Computed values

Formula	Symmetry	System	Functional	Remark	Result
ordered Sr0.5Ca0.5Cu2O3	P21/m, monoclinic	-	r2SCAN	doubtful: two programs disagree under PBEsol	lattice constant b 9.908 Å; lattice constant c 8.846 Å
Fe7Pt	I4/mmm	-	PBEsol	-	transverse speed of sound in a polycrystal 2.936 km/s; elastic Debye temperature 428.9 K
C6H6O4	P21, monoclinic	at 1 gigapascals	r²SCAN+D3(BJ)	-	mean electron mass 2.14 m_e
C18H12N6NiS4	P-1, triclinic	at 3 gigapascals	rVV10	doubtful: the cell isn't fully relaxed	lowest optical phonon at the zone centre (negative if imaginary) 51.88 cm⁻¹